Relaxed structures from a DFT study of these cases:
- HfCl4 adsorbed on a full inhibitor layer of butanethiol (bound by BuSH → C4H9S* + ½ H2; 5.9 per nm²) on bare Cu(100)
- the reaction HfCl4 → HfCl3* + Cl* at a full inhibitor layer of butanethiol (bound by BuSH → C4H9S* + ½ H2; 5.9 per nm²) on bare Cu(100)
- the reaction [C4H9S]* + HfCl4 → Cl* + [C4H9S]HfCl3 at a full inhibitor layer of butanethiol (bound by BuSH → C4H9S* + ½ H2; 5.9 per nm²) on bare Cu(100)
- HfCl4 adsorbed on a full inhibitor layer of butanethiol (bound by BuSH → C4H9S* + ½ H2; 5.9 per nm²), less one molecule per cell, on bare Cu(100)
- the reaction [C4H9S]* + HfCl4 → Cl* + [C4H9S]HfCl3 at a full inhibitor layer of butanethiol (bound by BuSH → C4H9S* + ½ H2; 5.9 per nm²), less one molecule per cell, on bare Cu(100)

They can include metastable forms and reference structures, such as a clean host or a free molecule. Learned potentials proposed many of the starting structures, and made any amorphous part.

A slab (C20Cl4Cu64H45HfS5), relaxed in r2SCAN+rVV10 with the first 32 atoms held:
139
Lattice="10.07 0 0 0 10.07 0 0 0 30" pbc="T T F"
Cu 1.259 1.259 6
Cu 3.776 1.259 6
Cu 6.294 1.259 6
Cu 8.811 1.259 6
Cu 1.259 3.776 6
Cu 3.776 3.776 6
Cu 6.294 3.776 6
Cu 8.811 3.776 6
Cu 1.259 6.294 6
Cu 3.776 6.294 6
Cu 6.294 6.294 6
Cu 8.811 6.294 6
Cu 1.259 8.811 6
Cu 3.776 8.811 6
Cu 6.294 8.811 6
Cu 8.811 8.811 6
Cu 0 0 7.78
Cu 2.518 0 7.78
Cu 5.035 0 7.78
Cu 7.552 0 7.78
Cu 0 2.518 7.78
Cu 2.518 2.518 7.78
Cu 5.035 2.518 7.78
Cu 7.552 2.518 7.78
Cu 0 5.035 7.78
Cu 2.518 5.035 7.78
Cu 5.035 5.035 7.78
Cu 7.552 5.035 7.78
Cu 0 7.552 7.78
Cu 2.518 7.552 7.78
Cu 5.035 7.552 7.78
Cu 7.552 7.552 7.78
Cu 6.316 1.24 9.527
Cu 1.28 1.227 9.586
Cu 8.831 1.239 9.564
Cu 3.795 1.259 9.56
Cu 1.245 3.766 9.571
Cu 3.777 3.775 9.588
Cu 6.297 3.83 9.579
Cu 8.803 3.799 9.585
Cu 1.228 6.261 9.587
Cu 3.761 6.273 9.557
Cu 6.301 6.315 9.57
Cu 8.774 6.307 9.598
Cu 1.261 8.811 9.559
Cu 3.789 8.834 9.58
Cu 6.318 8.827 9.611
Cu 8.776 8.805 9.58
Cu 5.058 0.015 11.347
Cu 0.044 2.501 11.305
Cu 2.538 2.482 11.308
Cu 5.009 2.564 11.322
Cu 7.587 2.561 11.252
Cu 0.048 7.502 11.346
Cu 2.488 7.518 11.259
Cu 4.903 7.647 11.342
Cu 0.1 10.064 11.342
Cu 2.455 4.987 11.395
Cu 4.933 5.011 11.369
Cu 10.065 5.026 11.367
Cu 2.598 10.011 11.418
Cu 7.613 0.049 11.483
Cu 7.539 5.027 11.473
Cu 7.494 7.585 11.473
S 6.346 1.505 12.801
S 5.993 6.372 12.791
S 9.031 8.796 12.84
Cl 9.037 5.226 13.386
S 2.672 0.537 13.619
Cl 9.863 2.163 13.585
S 2.592 4.575 13.61
H 1.089 6.345 14.133
H 4.51 9.18 14.099
H 7.319 3.152 14.229
H 2.779 6.862 14.173
C 6.629 2.333 14.44
C 2.08 6.093 14.514
H 0.589 8.36 14.51
C 5.746 6.77 14.574
C 9.691 8.859 14.573
H 5.657 2.753 14.697
H 4.706 7.086 14.655
H 6.381 7.641 14.747
C 3.992 9.928 14.703
Hf 1.863 2.507 14.826
H 9.875 9.915 14.765
H 4.68 0.676 14.89
H 8.126 1.029 15.276
H 5.37 4.813 15.373
H 8.599 7.208 15.426
C 7.151 1.439 15.545
H 7.061 5.311 15.47
C 6.029 5.663 15.571
H 6.479 0.592 15.704
C 8.822 8.255 15.658
H 7.869 8.79 15.709
H 3.104 8.346 15.845
H 0.693 4.233 15.983
C 2.074 5.913 16.019
C 3.431 9.375 16.005
H 2.983 5.4 16.345
H 10.019 5.75 16.262
H 2.538 9.933 16.301
Cl 3.683 2.763 16.374
C 0.845 5.182 16.529
H 2.095 6.898 16.495
Cl 0.61 1.732 16.712
H 8.06 2.995 16.709
C 7.263 2.253 16.833
H 0.434 7.868 16.943
H 5.341 8.896 16.893
H 6.335 2.811 16.969
C 5.781 6.218 16.973
H 4.752 6.585 17.024
C 9.538 8.376 17.005
H 6.417 7.096 17.108
C 4.429 9.442 17.153
H 9.773 9.427 17.182
H 4.719 0.417 17.289
H 8.436 0.824 17.973
C 0.893 4.901 18.018
H 8.522 6.761 18.049
C 7.523 1.411 18.074
H 5.33 4.409 18.086
H 7.039 4.848 18.095
C 6.024 5.25 18.12
C 8.749 7.822 18.181
H 6.697 0.721 18.26
H 1.759 4.288 18.271
H 7.803 8.355 18.308
H 0 4.372 18.355
H 3.517 7.869 18.353
C 3.84 8.909 18.452
H 0.963 5.84 18.575
H 2.969 9.501 18.745
H 7.633 2.043 18.958
H 5.889 5.757 19.078
H 9.312 7.928 19.111
H 4.566 8.954 19.267

A slab (C16ClCu64H36S4), relaxed in r2SCAN+rVV10 with the first 32 atoms held:
121
Lattice="10.07 0 0 0 10.07 0 0 0 30" pbc="T T F"
Cu 1.259 1.259 6
Cu 3.776 1.259 6
Cu 6.294 1.259 6
Cu 8.811 1.259 6
Cu 1.259 3.776 6
Cu 3.776 3.776 6
Cu 6.294 3.776 6
Cu 8.811 3.776 6
Cu 1.259 6.294 6
Cu 3.776 6.294 6
Cu 6.294 6.294 6
Cu 8.811 6.294 6
Cu 1.259 8.811 6
Cu 3.776 8.811 6
Cu 6.294 8.811 6
Cu 8.811 8.811 6
Cu 0 0 7.78
Cu 2.518 0 7.78
Cu 5.035 0 7.78
Cu 7.552 0 7.78
Cu 0 2.518 7.78
Cu 2.518 2.518 7.78
Cu 5.035 2.518 7.78
Cu 7.552 2.518 7.78
Cu 0 5.035 7.78
Cu 2.518 5.035 7.78
Cu 5.035 5.035 7.78
Cu 7.552 5.035 7.78
Cu 0 7.552 7.78
Cu 2.518 7.552 7.78
Cu 5.035 7.552 7.78
Cu 7.552 7.552 7.78
Cu 1.269 8.809 9.525
Cu 1.25 1.265 9.591
Cu 3.795 1.28 9.571
Cu 6.291 1.257 9.55
Cu 8.815 1.254 9.573
Cu 1.233 3.772 9.564
Cu 3.767 3.779 9.584
Cu 6.243 3.784 9.61
Cu 8.766 3.777 9.577
Cu 1.242 6.277 9.585
Cu 3.79 6.276 9.56
Cu 6.293 6.303 9.561
Cu 8.799 6.294 9.585
Cu 3.841 8.812 9.572
Cu 6.35 8.811 9.617
Cu 8.818 8.811 9.577
Cu 7.538 2.545 11.348
Cu 0.134 7.48 11.347
Cu 2.565 7.589 11.274
Cu 2.57 10.027 11.277
Cu 0.144 0.043 11.369
Cu 7.646 0.013 11.399
Cu 2.425 2.415 11.364
Cu 4.966 2.529 11.434
Cu 10.041 2.489 11.354
Cu 7.517 5.025 11.358
Cu 10.013 5.033 11.366
Cu 2.402 5.138 11.357
Cu 5.004 7.6 11.364
Cu 4.998 10.033 11.38
Cu 4.931 5.042 11.452
Cu 7.67 7.568 11.462
S 6.309 1.23 12.772
S 6.237 6.346 12.779
S 3.385 3.793 12.853
S 9.231 8.794 12.88
Cl 9.335 3.666 13.248
H 3.339 1.201 14.109
H 10.049 6.365 14.241
H 1.094 8.63 14.263
H 1.577 3.998 14.367
C 0.033 8.492 14.487
C 6.565 1.322 14.591
H 1.67 1.386 14.583
C 2.652 3.95 14.55
C 5.954 6.353 14.598
H 7.506 1.863 14.725
H 4.891 6.579 14.729
H 5.759 4.232 14.793
H 7.352 9.408 14.761
H 2.988 4.914 14.938
C 2.696 1.418 14.97
H 5.75 1.937 14.977
H 7.394 4.821 15.022
C 9.817 7.104 15.018
H 6.533 7.189 14.994
H 5.632 9.526 15.09
C 6.344 5.04 15.246
H 8.744 7.002 15.22
H 9.783 9.274 15.182
C 6.593 10.028 15.25
C 3.002 2.816 15.496
H 2.805 9.417 15.622
H 4.059 2.879 15.777
C 2.894 0.352 16.04
H 1.609 6.768 16.034
H 0.18 4.651 16.157
C 0.541 6.786 16.281
H 2.436 2.988 16.422
H 3.885 0.435 16.496
C 6.889 0.07 16.744
H 2.156 0.45 16.841
C 6.131 5.078 16.757
H 7.835 0.605 16.884
C 0.12 5.456 16.894
H 5.076 5.289 16.973
H 0.412 7.591 17.015
H 7.744 8.165 17.013
H 5.932 2.949 17.117
H 6.121 0.688 17.221
H 7.588 3.538 17.205
H 9.154 5.504 17.24
H 6.699 5.915 17.174
H 6.008 8.246 17.317
C 6.551 3.786 17.443
C 6.95 8.787 17.436
H 0.744 5.186 17.748
H 6.461 3.862 18.529
H 7.143 8.892 18.505
